DFT results

Formula & System & Method & Remark & Initial-state O 1s core-level binding energy shift relative to the O average in the defect-free film [eV] & Initial-state contribution to the O 1s binding energy shift, referenced to the same atom with no defect present [eV] \\
\hline
amorphous InGaZnO₄ quenched at 270 K/ps & O atom (bonded to 2 In and 1 Ga; 2.49 Å from the defect) at interstitial H (charge -1; as a hydroxyl; nearest metals Zn at 2.1 Å, Ga at 2.3 Å, Ga at 2.5 Å, In at 2.9 Å and In at 3.2 Å) & r2SCAN & not checked against measurements; a learned potential made the glass; metals trap two of the electrons, and in HSE06 such forms are almost never as stable as charge +1; includes a lasting rearrangement of the glass; without the cell's charged background, about 0.2 eV higher per unit of positive charge; with the core hole its sign may differ & -0.18 & -0.49 \\